Simulation summary

At the r²SCAN level, the (10-11) surface of ScZrN2 (P63/mmc) shows a work function of 3.2 eV.
According to r²SCAN+rVV10, the (10-10) surface of CoAs (P63/mmc) has a work function of 5.2 eV.
According to r²SCAN+rVV10, the (001) surface of Ca3Ag3Zn8 (Immm) has a work function of 3.4 eV.
At the r²SCAN+rVV10 level, the (112) surface of Zr2CoSi2 (C2/m) shows a work function of 4.2 eV.
According to r²SCAN, the (111) surface of cubic V$_2$WOs (No. 225) has a work function of 4.0 eV.
At the r²SCAN level, the (11$\bar{2}$1) surface of hexagonal MgAu$_2$Ga (No. 194) shows a work function of 4.3 eV.
At the r²SCAN level, the (111) surface of tetragonal RuGa$_3$ (No. 136) shows a work function of 4.4 eV.
At the r²SCAN level, the (001) surface of tetragonal CaSc$_5$Pd$_6$ (No. 123) shows a work function of 2.2 eV.
According to r²SCAN+rVV10, the (11$\bar{2}$2) surface of hexagonal MoP has a work function of 4.6 eV.
According to r²SCAN, the (210) surface of orthorhombic MnNiGe has a work function of 4.8 eV.
According to r²SCAN, the (011) surface of triclinic Tc$_4$Fe$_3$Ga$_2$ (No. 2) has a work function of 4.6 eV.
According to r²SCAN, the (010) surface of orthorhombic ZrTi$_2$Ge (No. 63) has a work function of 2.9 eV.
At the r²SCAN level, the (001) surface of tetragonal Lu$_2$CoGa$_4$Ge$_2$ (No. 139) (treated as non-magnetic) shows a work function of 3.5 eV.
According to r²SCAN, the (131) surface of orthorhombic USn$_2$ (No. 65) has a work function of 3.8 eV.
At the r²SCAN level, the (104) surface of PrMn2Ge2 (I4/mmm) shows a work function of 3.7 eV.
At the r²SCAN level, the (01$\bar{1}$2) surface of rhombohedral ScSnO$_2$ (No. 166) shows a work function of 3.8 eV.
According to r²SCAN, the (015) surface of orthorhombic RhIr$_2$ (No. 71) has a work function of 5.1 eV.
At the r²SCAN level, the (101) surface of CaBe2Ge2-type LaNi$_2$As$_2$ (treated as non-magnetic) shows a work function of 2.9 eV.
According to r²SCAN+rVV10, the (112) surface of orthorhombic TaReSi (No. 62) has a work function of 4.6 eV.
According to r²SCAN, the (0001) surface of hexagonal Y$_3$Sc$_2$Ge$_3$ (No. 193) has a work function of 2.8 eV.
According to r²SCAN+rVV10, the (103) surface of tetragonal Y$_4$As$_2$O (No. 139) has a work function of 3.0 eV.
According to r²SCAN, the (101) surface of PuSi (Pnma) has a work function of 2.3 eV.
According to r²SCAN, the (100) surface of TaV3C (Pnma) has a work function of 4.6 eV.
According to r²SCAN, the (001) surface of tetragonal Ca$_8$Y (No. 139) has a work function of 2.8 eV.
At the r²SCAN level, the (170) surface of orthorhombic HoNiGa$_2$ (No. 63) (treated as non-magnetic) shows a work function of 3.4 eV.
According to r²SCAN, the (01-15) surface of La2Ni3Ir (R-3m) (no spin) has a work function of 2.7 eV.
At the r²SCAN level, the (0001) surface of rhombohedral Bi$_{10}$Te$_3$ (No. 166) (another termination) shows a work function of 4.0 eV.
According to r²SCAN, the (110) surface of tetragonal Rh$_5$CdGa$_4$ (No. 123) has a work function of 4.8 eV.
At the r²SCAN+rVV10 level, the (101) surface of tetragonal Ca$_5$Pt$_3$ (No. 140) shows a work function of 2.9 eV.
According to r²SCAN, the (001) surface of monoclinic Li$_3$LaPt$_2$ (No. 12) has a work function of 2.8 eV.
At the r²SCAN level, the (10-13) surface of MgPtCd (P63/mmc) shows a work function of 4.2 eV.
At the r²SCAN level, the (111) surface of cubic NaCd (No. 227) shows a work function of 2.5 eV.